Computed values

α-cristobalite SiO2(101) with 4.9 single silanols per nm², reaction O-H* + SnMe(NMe2)3 → O-SnMe(NMe2)2* + HNMe2 (first ligand exchange), 1.63 nm² cell
functional: r2SCAN+rVV10
remark: charges from the smooth valence density
net Bader charge of the reacting O at the TS: -1.51 e
net Bader charge of the reacting H at the TS: 0.63 e
net Bader charge of the reacting Sn at the TS: 1.96 e
net Bader charge of the reacting N at the TS: -1.23 e